In$_4$Bi$_3$Sb [P$\bar{4}$3m] by HSE06, intrinsic part, bands filled at 300 K → spin-Hall conductivity (SHC) at the HSE06 level 33 ħ/e S/cm, unconventional spin Hall conductivity (HSE06, spin polarisation along the spin flow) 0 ħ/e S/cm
Ω-U$_2$Mo by HSE06, intrinsic part, bands filled at 300 K → spin-Hall conductivity (SHC) at the HSE06 level -1954 ħ/e S/cm, unconventional spin Hall conductivity (HSE06, spin polarisation along the spin flow) 1326 ħ/e S/cm
TiTa$_3$C$_4$ [Pm$\bar{3}$m] by HSE06, intrinsic part, bands filled at 300 K → spin-Hall conductivity (SHC) at the HSE06 level -155 ħ/e S/cm, unconventional spin Hall conductivity (HSE06, spin polarisation along the spin flow) 0 ħ/e S/cm
Ge$_2$Bi$_2$Po$_3$Te$_2$ [P$\bar{3}$m1] by HSE06, intrinsic part, bands filled at 300 K → spin-Hall conductivity (SHC) at the HSE06 level 69 ħ/e S/cm, unconventional spin Hall conductivity (HSE06, spin polarisation along the spin flow) 40 ħ/e S/cm
Bi$_3$SbAs$_2$ [Cm] by HSE06, intrinsic part, bands filled at 300 K → spin-Hall conductivity (SHC) at the HSE06 level 432 ħ/e S/cm, unconventional spin Hall conductivity (HSE06, spin polarisation along the spin flow) 358 ħ/e S/cm
Mo$_3$Sb$_2$Te$_3$ [C2/m] by HSE06, intrinsic part, bands filled at 300 K → spin-Hall conductivity (SHC) at the HSE06 level -7 ħ/e S/cm, unconventional spin Hall conductivity (HSE06, spin polarisation along the spin flow) 20 ħ/e S/cm
OsGe2 [P4/mmm] by HSE06, intrinsic part, bands filled at 300 K → spin-Hall conductivity (SHC) at the HSE06 level 451 ħ/e S/cm, unconventional spin Hall conductivity (HSE06, spin polarisation along the spin flow) 144 ħ/e S/cm
HfTaCP [R3m] by HSE06, intrinsic part, bands filled at 300 K → spin-Hall conductivity (SHC) at the HSE06 level -431 ħ/e S/cm, unconventional spin Hall conductivity (HSE06, spin polarisation along the spin flow) 126 ħ/e S/cm
Ir$_2$WO$_6$ [P4$_2$/mnm] by HSE06, intrinsic part, bands filled at 300 K → spin-Hall conductivity (SHC) at the HSE06 level 24 ħ/e S/cm, unconventional spin Hall conductivity (HSE06, spin polarisation along the spin flow) 0 ħ/e S/cm